With HSE06 hybrid DFT, we obtain for B on Ge's site next to a vacancy of Ge in diamond-cubic Ge (space group Fd-3m) (at the measured lattice, charge 0, spin 1/2, about Cs symmetry, nucleus: Ge with 3 Ge at 2.45 to 2.47 Å, with the most spin) (remark: sensitive to the k-mesh; rough, as it's sensitive to the k-mesh; the isotropic part lacks core polarization) a principal ⁷³Ge hyperfine value (smallest in size) of -159 MHz, a principal ⁷³Ge hyperfine value (middle in size) of -159 MHz and a principal ⁷³Ge hyperfine value (largest in size) of -218 MHz.

With HSE06 hybrid DFT, we obtain for a germanium vacancy in zinc-blende Si0.5Ge0.5 (space group F-43m) (an ordered alloy, charge -1, spin 1/2, about Cs symmetry, nucleus: Ge with 4 Si at 2.40 to 2.42 Å, 6.26 Å from the atom with the most spin) (remark: a lower, rearranged state exists; the state is in doubt; the ground state is unsure; the isotropic part lacks core polarization) a principal ⁷³Ge hyperfine value (smallest in size) of -2.32 MHz, a principal ⁷³Ge hyperfine value (middle in size) of -2.44 MHz and a principal ⁷³Ge hyperfine value (largest in size) of -5.08 MHz.

Calculations on a boron atom occupying a germanium lattice site in alpha-quartz GeO2 (space group P3_121) (charge +1, spin 1, about C1 symmetry, nucleus: Ge with 4 O at 1.72 to 1.83 Å, 4.13 Å from the atom with the most spin) with HSE06 hybrid DFT (remark: a lower, rearranged state exists; the isotropic part lacks core polarization) yield a principal ⁷³Ge hyperfine value (smallest in size) of 6.46 MHz, a principal ⁷³Ge hyperfine value (middle in size) of 6.68 MHz and a principal ⁷³Ge hyperfine value (largest in size) of 6.74 MHz.